Computed values

Sn$_2$InNi$_3$ (space group P6/mmm, no. 191); r2SCAN meta-GGA; formation energy: -0.24 eV/atom